Computed values

HSE06 run on 1T-PtSe2 finished: mean density of states in a window of roughly ±0.4 eV centred on E_F = 0.128 states/eV per atom
r²SCAN run on Sc4Pt3Ag (space group R-3m, No. 166), neutral vacant platinum site (14-fold site), 32 atoms/cell finished: mean density of states in a window of roughly ±0.4 eV centred on E_F = 0.633 states/eV per atom
SOGGA run on YCo2Zn (space group R3m), neutral Zn-on-Co antisite (site 1 of 2), 32-atom cell finished: mean density of states in a window of roughly ±0.4 eV centred on E_F = 0.944 states/eV per atom, spin polarisation of the electronic states near the Fermi level = -28.34 %, net μ_spin per cell = 16.61 Bohr magnetons, largest on-site spin moment = 1.321 Bohr magnetons
r2SCAN+rVV10 run on 4Hb-TaS2 finished: mean density of states in a window of roughly ±0.4 eV centred on E_F = 0.506 states/eV per atom
r2SCAN+SOC run on TiTaNb (space group P3m1, No. 156) finished: mean density of states in a window of roughly ±0.4 eV centred on E_F = 1.355 states/eV per atom
optB88-vdW run on RhGa4Al (space group I4/mcm, No. 140), tin replacing aluminum, 1 in every 4 substituted finished: mean density of states in a window of roughly ±0.4 eV centred on E_F = 0.352 states/eV per atom
LDA run on TiSi2 (space group P3212), Mn substituting for Ti, 1 in 9 finished: mean density of states in a window of roughly ±0.4 eV centred on E_F = 0.397 states/eV per atom
v2-sregTM run on CdO (space group Fm-3m, No. 225), sodium replacing cadmium, dopant: Na, 3.7% finished: mean density of states in a window of roughly ±0.4 eV centred on E_F = 0.407 states/eV per atom
r2SCAN+SOC run on C15 NbCr2 (space group Fd-3m, No. 227), gallium replacing niobium, 1 in every 8 substituted finished: mean density of states in a window of roughly ±0.4 eV centred on E_F = 0.796 states/eV per atom
LDA run on Bi2Te3-type In2Te3, tantalum replacing indium, dopant: Ta, 25% finished: mean density of states in a window of roughly ±0.4 eV centred on E_F = 0.506 states/eV per atom
r2SCAN-L run on YAu2Al4Si (space group P4/nmm), Pt substituting for Au (5-fold site), 1 in 8 finished: mean density of states in a window of roughly ±0.4 eV centred on E_F = 0.237 states/eV per atom
HSE12s run on Ti5Si4 (space group P4_12_12, No. 92), germanium replacing silicon (site 2 of 2), 1 in every 16 substituted finished: mean density of states in a window of roughly ±0.4 eV centred on E_F = 0.460 states/eV per atom